| crystal | space group | system | functional | remark | result |
|---|---|---|---|---|---|
| gas-phase reaction Rh(allyl)(C2H4)2 + NH3 → Rh(NH2)(C2H4)2 + propene | - | - | PBE0-D3(BJ) | not checked against measurements | enthalpy of reaction at 298 K 105.1 kJ/mol; entropy of reaction, ΔS_rxn (T = 298 K, P = 1 bar) 40 J/(mol K) |
| aqueous [SiO₂(C₂H₃O₂)(OH)]²⁻ ion | - | tetrahedral, singlet, ligand bound by 1 carboxyl O; ligand, in any protonation state: acetate | ωB97M-V/SMD//B3LYP-D4 with no outer waters | - | partial charge on Si from IAO population analysis 1.77 e; intrinsic atomic orbital charge on the acetate ligand -0.67 e; average partial charge on an oxo oxygen atom from intrinsic atomic orbital analysis -1.27 e; partial charge on the hydroxide ligand from intrinsic atomic orbital analysis -0.56 e; highest IAO charge on any H atom 0.398 e |
| (2×1)-reconstructed Si(100) surface with each dimer atom capped by one H | - | Si atom (in SiH3; bonded to 3 H, and to Si of the surface) of the adsorbed product of the step Si-H* + SiH3(NiPr2) → Si-SiH3* + HNiPr2, adsorbate coverage of 0.85 per nm² | HSE06 ΔSCF on r²SCAN+rVV10 geometries | not checked against measurements; the product may have lower forms | Si 2p3/2 photoelectron binding-energy shift ΔEb, taking Si bonded to 3 H and N in gaseous SiH₃(NiPr₂) as zero -1.62 eV |
| reactant-side complex (gas-phase silylation, AlH(CH₃)₂ + SiH₂Cl₂ → AlH(SiHCl₂)(CH₃) + CH₄) | - | spin singlet | ωB97X-D3(BJ) | - | entropy relative to the separated reactants at 298 K and 1 bar -152.9 J/(mol K); length of the additional Al-Cl bond between the two reactants 2.50 angstrom; Al–Cl Mayer BO (additional inter-reactant bond) 0.34; length of the additional H-Si bond between the two reactants 2.33 angstrom; H–Si Mayer BO (additional inter-reactant bond) 0.16; Hirshfeld fragment charge (first reactant) -0.13 e |
| bare Mo(110) versus amorphous SiO2 with 4.1 OH per nm² | - | initial uptake of bis(ethylbenzene)molybdenum after the inhibitor 3-hexyne (100 Pa; a layer with a one-molecule gap in each cell wherever it stays), precursor at 10 Pa | transition-state theory on rev-vdW-DF2//r²SCAN+rVV10 (no better than guessing on published processes) | this method missed its lab check on sticking probabilities; first steps on ideal surfaces, not a film's selectivity; one patch of a glass that a learned potential made; the limits are for a further step that takes 1 s or no time; the slab has a lower form; this approach missed its lab check on selectivity; uptake on Mo(110) is rough; uptake on SiO2 is rough | lower bound on the uptake rate on Mo(110) relative to that on SiO₂ at 150 °C, as log10 2.2; lower bound on the uptake rate on Mo(110) relative to that on SiO₂ at 250 °C, as log10 1.7; lower bound on the uptake rate on Mo(110) relative to that on SiO₂ at 350 °C, as log10 1.4; orders of magnitude by which uptake on Mo(110) is faster than on SiO₂ at 150 °C, upper limit 4.5; orders of magnitude by which uptake on Mo(110) is faster than on SiO₂ at 250 °C, upper limit 6.2; orders of magnitude by which uptake on Mo(110) is faster than on SiO₂ at 350 °C, upper limit 7.4 |
| adsorbate-free monoclinic WO₃(001) surface | - | ordered monolayer of the amine C8H19N (R-NH2 → RNH2*, R = octyl) | optB88-vdW on rev-vdW-DF2 geometries | this kind of calculation missed its lab check | energetically most favourable coverage on a per-molecule basis, of 1.84 and 3.69 3.69 molecules/nm² |
| titanium disilicide (TiSi₂) | Fddd | random distribution of interstitial carbon, 11.9 defects per 100 lattice sites, static lattice, directionally averaged | r²SCAN + Kubo-Greenwood on PBEsol geometries | not checked against measurements; a cell changed shape, which a film might not allow | residual resistivity ρ0 211 μΩ-cm; ρ_res/c (c = defect concentration) 18 μΩ cm per % of sites |
| zinc telluride (ZnTe) | - | magnesium interstitial | r²SCAN+rVV10 | - | QTAIM charge of the Mg atom with the defect in the +2 charge state 1.65 e |
| C dangling bond (backed by three C, a C on a Si site of the top layer) with N in place of the C near the interface of SiO2 on the polar faces of 4H-SiC (model 4) | - | 1.1 Å into the 4H-SiC from its (0001) silicon-face interface with SiO₂ (interface 1) | HISS | one site in one model; one charge is only metastable; the same calculation in HSE06 missed its lab check | (+2/+1) charge transition level above the VBM of 4H-SiC -0.42 eV; (0/-1) charge transition level above the VBM of 4H-SiC 3.68 eV; (-1/-2) charge transition level above the VBM of 4H-SiC 3.90 eV |
| LuPtGe | Pnma | r2SCAN-relaxed structure, b < a < c | LAK + Boltzmann transport with a constant relaxation time | the same calculation in r2SCAN missed its lab check on Hall coefficients for a constant mean free path; so anisotropic that a polycrystal's value can lie far from the mean | ordinary Hall coefficient R0 at 295 K in a weak field parallel to a (negative for electron-like carriers) 7.36 ×10⁻¹⁰ m³/C; ordinary RH at 295 K (H ∥ b, low-field limit, negative if electron-like) 1.76 ×10⁻¹⁰ m³/C; low-field ordinary Hall coefficient RH at 295 K for B ∥ c 3.51 ×10⁻¹⁰ m³/C; orientationally averaged weak-field ordinary Hall coefficient at 295 K 4.21 ×10⁻¹⁰ m³/C |
| interstitial F in amorphous In-Ga-Zn oxide (In:Ga:Zn = 1:2:1) | - | charge -1, as a fluoride ion, with F bonded to Ga at 1.94 Å, Ga at 2.03 Å | r²SCAN | a learned potential made the glass | highest harmonic LVM wavenumber of the defect in a rigid host 395 cm-1; net atomic charge of that F from Bader analysis -0.79 e |
| amorphous Si₃N₄, surface groups: 4.3 NH₂/nm² + 4.3 NH/nm² | - | reaction N-H* + HfCp2Cl2 → N-Hf(C5H5)2Cl* + HCl (HfCp2Cl2 = dichlorobis(cyclopentadienyl)hafnium) at a full inhibitor layer of acetylacetone (enol) (bound by Hacac + NH2* → C5H7O2* + NH3; 3.4 per nm²), less one molecule per cell,, 1.16 nm² surface unit cell | r²SCAN+rVV10 | not checked against measurements; from a constrained structure, not a true saddle; its edge-sharing tetrahedra may be unusually reactive; one patch of a glass that a learned potential made; the products lie above the transition state; the slab has a lower form | transition-state energy referenced to the reactants at infinite separation 1.77 eV; ΔE‡ shift of the TS level by the inhibitor (inhibited − uninhibited, best site on each) 1.78 eV |